DFT results

1. HfNb3C4 [Pm-3m]: DFT (r2SCAN) cell volume per atom 11.5 Å³/atom
2. PbRuF$_7$ (lead ruthenium fluoride) [P$\bar{1}$, no. 2]: r2SCAN+rVV10 Pb 6s electron count per atom (filled states) 1.9, occupied Pb 6s band center relative to the valence band maximum -4.05 eV, Pb 6p electron count per atom (filled states) 0.6, occupied Pb 6p band center relative to the valence band maximum -2.92 eV, Ru 4d electron count per atom (filled states) 5.2, occupied Ru 4d band center relative to the valence band maximum -4.32 eV